{"compound": "P21/c monoclinic phase of Hf0.5Zr0.5O2 with Ti dopants occupying 25% of cation sites", "system": "zero pressure, one Hf12Zr12Ti8O64 SQS", "method": "r2SCAN+rVV10", "remark": "not checked against measurements", "calculated energy gap (counting any defect levels) [eV]": 3.14}
{"compound": "zinc blende Ge0.5Si0.5", "system": "Li in an interstitial position", "method": "DFT-r2SCAN", "Q_Bader(Li), q = +1 [e]": 0.86}
{"compound": "beta-silicon nitride", "space_group": "P63/m", "system": "N interstitial, charge +2, Cs symmetry, local vibrational mode: the only one, mainly a stretch of N-N", "method": "PBEsol at r2SCAN's lattice", "vibrational frequency in the harmonic approximation [cm^-1]": 1877}
{"compound": "N on O's site in amorphous Ga-Zn oxide (Ga:Zn = 5:1)", "system": "at an O site originally bonded to Ga at 1.84 Å, Ga at 1.92 Å, Ga at 1.96 Å, Fermi level at the conduction band minimum, against ½N2 and ½O2", "method": "DD-PBE0", "remark": "a learned potential made the glass; not checked against measurements, and a related check on crystals missed; a single hole may be bound too weakly; one site in one model", "E_f (q = 0) [eV]": 4.72}
{"compound": "a shorted capacitor of polar (Pca21) Hf0.5Zr0.5O2 (001) between Mo(110) electrodes", "system": "8 cation planes thick, ordered alloy, bcc Mo strained to fit the film, abrupt single-domain model, polarization counted from cubic fluorite, polarized from bottom to top, with one O vacancy between cation planes 5 and 6 from the bottom, on a site that is fourfold in the bulk, one per 79 Å², neutral cell", "method": "r2SCAN+rVV10", "remark": "not checked against measurements", "uncorrected vacancy formation energy referenced to O2 at 0 K [eV]": 6.49, "Bader electron transfer from the defect to the bottom electrode atoms": 0.00, "defect-induced Bader electron gain of the top electrode's own atoms": 0.00}
{"compound": "dried amorphous SiO2, with strained, exposed Si and 1.4 free OH per nm²", "system": "Hf atom (in F2Hf; bonded to 2 F, and to 3 O of the surface) of reacted HfF4 (split into F2Hf (on O) and 2 × F (on Si)), coverage 0.69 per nm²", "method": "r2SCAN ΔSCF on r2SCAN+rVV10 geometries", "remark": "not checked against measurements; one small patch, and a learned potential made the glass; the surface is metastable, as it has a lower form; other products may be lower; less sure for a transition metal in a compound", "Hf 4f7/2 CLS relative to Hf coordinated to 4 F in an isolated HfF4 molecule [eV]": -2.06, "initial-state contribution to the Hf 4f7/2 core-level shift relative to Hf bonded to 4 F in gas-phase HfF4 [eV]": -0.68, "Hf 4f7/2 BE shift due to final-state effects, referenced to Hf with 4 bonded F neighbors in HfF4 vapor [eV]": -1.38}
{"compound": "the reaction CH2CHCH2* → CH2CHCH* + H* on Si-terminated IrSi(011) (axes b < a < c)", "method": "rev-vdW-DF2", "r(C···H) of the scissile bond in the transition structure [angstrom]": 1.71, "magnitude of the TS imaginary frequency with the slab atoms held fixed [cm^-1]": 762, "transition-state net Bader charge of the adsorbate [e]": -1.36, "ZPE correction to the forward barrier [eV]": -0.14}
{"compound": "hexagonal lanthanum oxide", "system": "H in an interstitial position next to N at the O position, most favourable atomic arrangement for each defect charge", "method": "DFT-r2SCAN", "remark": "not checked against measurements", "lowest principal elastic dipole moment at charge 0 (positive sign: defect expands the lattice) [eV]": 3.6, "median of the three elastic dipole tensor eigenvalues for the defect with charge 0 (positive when the crystal tends to expand) [eV]": 5.3, "largest principal value of the elastic dipole tensor in charge state 0 (positive for lattice expansion) [eV]": 5.3}
{"compound": "gaseous HfCl2(OtBu)⁻", "system": "anion of: (tert-butoxo)dichlorohafnium", "method": "ωB97M-V//ωB97X-D3(BJ)", "multiplicity of the most stable spin state": 1}
{"compound": "amorphous Al2O3 with 7.2 OH/nm²", "system": "reaction O-H* + AlMe2(OiPr) → O-AlMe(OiPr)* + CH4 (AlMe2(OiPr) = isopropoxodimethylaluminium) at a full inhibitor layer of acetic acid (bound by AcOH + OH* → C2H3O2* + H2O; 5.4 per nm²), less one molecule per cell,, surface cell area 1.11 nm², p = 10 Pa", "method": "transition-state theory on HSE06-D3(BJ)//r2SCAN+rVV10", "remark": "not checked against measurements; one patch of a glass that a learned potential made; the reference layer relaxed to a lower form; the slab has a lower form; with estimated vibrations", "activation energy for reaction out of the adsorbed state from the Arrhenius equation at 250 °C [eV]": 1.59, "lg(k/s⁻¹) for the reaction starting from the adsorbed state, 250 °C": -1.8, "log10 of the rate constant of the reverse reaction in s⁻¹ at 250 °C": 7.5, "log10 of the probability of reaction per gas-surface collision at 250 °C": -8.1}
{"compound": "amorphous InGaZnO4 generated with a cooling rate of 3 K/ps", "system": "Ga atom (bonded to 5 O; 2.93 Å from the defect) at an O vacancy holding one H (charge -1; as H on metal; the missing O was bonded to 2 Ga and 1 Zn; nearest metals Ga at 1.6 Å, Zn at 1.7 Å, Ga at 2.1 Å, Ga at 3.1 Å and Zn at 3.5 Å)", "method": "DFT-r2SCAN", "remark": "not checked against measurements; a learned potential made the glass; it may ionize in a larger cell; metals trap two of the electrons, and in HSE06 such forms are almost never as stable as charge +1; without the cell's charged background, about 0.2 eV higher per unit of positive charge; with the core hole its sign may differ", "initial-state Ga 1s core-level shift (CLS) from the mean Ga binding energy in the defect-free film [eV]": 0.00, "initial-state gallium 1s core-electron binding energy minus that of the same atom without the defect [eV]": 0.05}
{"compound": "trigonally bonded (sp²) a-BN", "system": "reaction B-N + H2 → B-H + H-N of one molecule with one B-N bond, TS, one site selected for low E_TS: d(B–N) = 1.48 Å, CN(attacked B) = 3 N, CN(leaving N) = 3 B, angles to the bond 102° and 143°", "method": "r2SCAN+rVV10", "remark": "the glass is a bond-switching model; the highest of 3 saddles; the H passes by way of another atom", "Bader charge on B at the site of attack [e]": 2.24, "Bader charge on the leaving N atom [e]": -2.24, "net atomic charge of the molecule's attacking H from Bader analysis [e]": 0.28, "Bader charge q(H) of the transferred atom [e]": -0.30}